DFT results

ωB97M-V//r2SCAN+rVV10 gives the ligand transfer O* + SO2Cl2 → O-SO2Cl* + Cl*, which hands Cl to a top Si atom (originally bonded to 4 O) on amorphous SiO2 with 1.4 free OH per nm² (1.45 nm² cell) (remark: not checked against measurements; one patch of a glass that a learned potential made; the site is in a strained three-membered ring; the surface is metastable, as it has a lower form) an adsorption energy before reaction (negative if bound) of -0.67 eV, a ΔE$_{rxn}$ (separated reactants → product) of -1.62 eV and a lowest reaction energy found among the sites, separated reactants to product of -1.78 eV.

RPBE-D3//r2SCAN+rVV10 predicts that SiF$_4$ adsorbate on chlorinated P2_1/c HfO$_2$($\bar{1}$11), 2.3 terminal and 6.9 bridging Cl nm⁻² (coverage 0.76 per nm², intact) (remark: not checked against measurements) has an adsorption energy, negative when adsorption is favourable of -0.22 eV.

r²SCAN predicts that nickel at the Σ19 (116)[1$\bar{1}$0] symmetric tilt boundary of body-centered cubic Mo (substituting on the most open Mo site, one solute atom per 0.61 nm²) (remark: this method missed its lab check) has a solute binding energy relative to a substitutional site in bulk Mo, negative if bound of -0.26 eV.

rev-vdW-DF2//r2SCAN+rVV10 gives the reaction Al(py)* + 3 F* → Al vacancy + AlF3(py)(g) (py = pyridine) at a top Al atom (originally bonded to 3 F and 3 O) on F-terminated α-Al$_2$O$_3$(0001) (10.2 F/nm²) (in a rebuilt form of the surface, 1.37 nm² cell) (remark: not checked against measurements; a state may be metastable; the starting site has a lower form; the surface has many rebuilt forms, and lower ones may exist) an E$_{des}$(etch product) of 4.46 eV.

RPBE//r2SCAN+rVV10 predicts that amorphous InGaZnO$_4$ with 0.9 HF nm⁻² adsorbed on the clean surface (1.16 nm² cell) (remark: one patch of a glass that a learned potential made) has a ΔE$_{vac}$ vs. the unmodified surface (referenced to the potential deep in the slab) of -0.55 eV.

RPA@PBEsol//r2SCAN+rVV10 gives SiH$_4$ on bare θ-TaN(0001) with an Ta outermost layer (coverage 1.12 per nm², intact) (remark: not checked against measurements; the surface is metastable, as it has a lower form; at best metastable, as a reacted form is lower in r2SCAN+rVV10) an adsorption energy, negative when adsorption is favourable of -2.79 eV.

GGA-PBEsol predicts that random substitution of lithium by aluminum in cubic lithium aluminide (Fd$\bar{3}$m) (6.2 per 100 lattice sites, or 12% of the Li sites) (remark: a cell changed shape, which a film might not allow) has an rms displacement u$_{rms}$ of atoms from their lattice sites of 0.31 angstrom and a largest principal strain against the perfect crystal at equal volume (in any cell, uncertain by up to 2 points) of 8.3 %.

RPBE//rev-vdW-DF2 gives cyclo[C(C)CCHCHCHCH]_ads → cyclo[C(C)CCCHCHCH]_ads + H_ads at the ruthenium (10$\bar{1}$5) surface (remark: not checked against measurements) a reaction energy E$_{rxn}$, non-interacting separate adsorbates of 0.38 eV.